Computed values

Calculations on the (101) surface of Fe3B2 [P4/mbm] (6.3 Å film) with DFT-PBEsol yield a surface energy of 3.23 J/m².
With DFT-PBEsol, we obtain for the (100) HfIrGe surface [Pnma] (thickness t = 6.5 Å) a surface energy of 2.15 J/m².
Calculations on the (010) surface of Ga3BNAs3 [Cm] (9.1 Å film) with DFT-HSE06 (remark: doubtful: it includes the strain energy of another functional's geometry) yield a surface energy of 0.20 J/m².
With DFT-HSE06, we obtain for the (101) Ti5Sb3 surface [I4/mcm] (thickness t = 4.8 Å) (remark: doubtful: it includes the strain energy of another functional's geometry) a surface energy of 0.99 J/m².
With DFT-HSE06, we obtain for the (110) Y2AgSe surface [Cmcm] (thickness t = 11.7 Å) (remark: doubtful: it includes the strain energy of another functional's geometry) a surface energy of 1.12 J/m².
With vdW-DF3-opt1, we obtain for the (101) surface of TaCu [P4/nmm] (10.4 Å film) (remark: doubtful: it includes the strain energy of another functional's geometry) a surface energy of 2.55 J/m².
Calculations on the (110) La2RuPd surface [Fm-3m] (thickness t = 7.5 Å) with PET-OMat-S (machine-learned potential) yield a surface energy of 0.83 J/m².
With r²SCAN+SOC, we obtain for the (100) surface of Ti5WZn2 [I4/mmm] (6.8 Å film) (remark: doubtful: it includes the strain energy of another functional's geometry) a surface energy of 2.11 J/m².
Calculations on the (10-10) YAgAl surface [P-62m] (thickness t = 6.2 Å) with WC (remark: doubtful: it includes the strain energy of another functional's geometry) yield a surface energy of 1.54 J/m².
With vdW-DF-cx, we obtain for the (10-10) Au3Cu3Ga surface [P63/m] (thickness t = 12.5 Å) (remark: doubtful: it includes the strain energy of another functional's geometry) a surface energy of 1.66 J/m².
Calculations on the (11-20) surface of CaHgI2 [R-3m] (11.0 Å film) with DFT-HSE06 yield a surface energy of 0.17 J/m².
Calculations on the (100) surface of Ba2CrO3F [P4/nmm] (7.9 Å film) with DFT-r2SCAN yield a surface energy of 0.90 J/m².
With r²SCAN+D3(BJ)-ATM, we obtain for the (001) TiV2Si6 surface [C222] (thickness t = 19.1 Å) a surface energy of 2.62 J/m².
With PET-OMat-S (machine-learned potential), we obtain for the (001) surface of Mg2Zr2Zn [I4/mmm] (10.3 Å film) a surface energy of 0.69 J/m².
With DFT-PBEsol, we obtain for the (10-10) surface of LaY2In6 [P6/mmm] (22.1 Å film) a surface energy of 0.78 J/m².
With DFT-PBEsol, we obtain for the (001) MgCd2S3 surface [Immm] (thickness t = 11.3 Å) a surface energy of 0.72 J/m².
With DFT-PBEsol, we obtain for the (100) ScAlTa2O8 surface [Cmmm] (thickness t = 9.7 Å) a surface energy of 2.36 J/m².
Calculations on the (001) LaAuS2 surface [Pmma] (thickness t = 11.5 Å) with r²SCAN+rVV10+SOC (remark: doubtful: it includes the strain energy of another functional's geometry) yield a surface energy of 0.47 J/m².
With DFT-PBEsol, we obtain for the (10-10) MgSn5 surface [P-62m] (thickness t = 9.8 Å) a surface energy of 0.43 J/m².
Calculations on the (110) IrRh2Al3 surface [P4/mmm] (thickness t = 8.4 Å) with OFR2 (remark: doubtful: it includes the strain energy of another functional's geometry) yield a surface energy of 2.04 J/m².
With HSE12s+SOC, we obtain for the (100) Si4CGe3 surface [I-42m] (thickness t = 13.1 Å) (remark: doubtful: it includes the strain energy of another functional's geometry) a surface energy of 1.58 J/m².
Calculations on the (100) surface of Ag2Cu7 [C2/m] (10.4 Å film) with DFT-HSE06 (remark: doubtful: it includes the strain energy of another functional's geometry) yield a surface energy of 1.17 J/m².
Calculations on the (110) Ca2Hf3O8 surface [C2/m] (thickness t = 16.4 Å) with N12 (remark: doubtful: it includes the strain energy of another functional's geometry) yield a surface energy of 1.08 J/m².
Calculations on the (110) surface of AgSnBi [I4mm] (11.9 Å film) with r²SCAN+D3(BJ)-ATM yield a surface energy of 0.43 J/m².